Simulation summary

trigonal Hg3SSe2 (P3m1), -0.8% strain applied along the [11-20] axis | PET-MAD-S 1.6 (machine-learned potential) (remark: without LO-TO splitting) | highest optical phonon frequency at Γ 261 cm-1
rhombohedral ordered Zn0.5Mg0.5 (R-3m) | PBEsol (remark: without LO-TO splitting) | highest optical phonon frequency at Γ 251 cm-1
tetragonal AuO (P4_2/mmc) | HSE06 (remark: without LO-TO splitting) | highest optical phonon frequency at Γ 419 cm-1
rhombohedral Zn3PbSe3Te (R3m), keeping the CdZn3Se3Te lattice | PET-OMAD-S (machine-learned potential) (remark: without LO-TO splitting) | highest optical phonon frequency at Γ 247 cm-1
tetragonal Ga2FeS4 (P-42m) | r2SCAN (remark: not the ground state; without LO-TO splitting) | highest optical phonon frequency at Γ 350 cm-1
CaLaIn4 (Imm2), -1% uniaxial strain along [100] | r2SCAN (remark: without LO-TO splitting) | highest optical phonon frequency at Γ 159 cm-1
orthorhombic GaCu3Ba2 (Pmm2) | PBEsol (remark: without LO-TO splitting) | highest optical phonon frequency at Γ 184 cm-1
trigonal SnZrHf2Se8 (P3m1), under +3.6% shear between [11-20] and [0001] | rVV10 (remark: without LO-TO splitting) | highest optical phonon frequency at Γ 245 cm-1